With r2SCAN+rVV10, we obtain for GaAlF4 (space group P4/mbm) a density of 3.76 g/cm³, an energy above competing phases of 167 meV/atom and a cohesive energy of 4.81 eV/atom.
With r²SCAN, we obtain for monoclinic RbCuCrF₆ (space group C2, no. 5) a density of 3.89 g/cm³, an energy above competing phases of 15 meV/atom and a cohesive energy of 4.20 eV/atom.
With r2SCAN+rVV10, we obtain for monoclinic Rb₅Sc₃Sb₂Se₁₀ (space group C2/m, no. 12) a density of 4.66 g/cm³, an energy above competing phases of 21 meV/atom and a cohesive energy of 3.90 eV/atom.
Calculations on tetragonal SrRh₄P₃ (space group P4/mmm, no. 123) with r²SCAN yield a density of 7.38 g/cm³, an energy above competing phases of 21 meV/atom, a cohesive energy of 5.20 eV/atom and a states at Fermi level of 0.31 per eV per atom.